Q: What does DFT-r2SCAN give for Te on Si's site next to Zn on Si's site in diamond cubic Si (Fd-3m) (in its lowest form at each charge) (remark: one charge would lose its carrier to a band)?
A: The (+1/0) level relative to the valence band maximum is -0.11 eV, the rate of change with pressure of E_T − E_V for the (+1/0) level is -5 meV/GPa and the pressure coefficient of the depth of the (+1/0) charge transition level below the conduction band edge is -13 meV/GPa.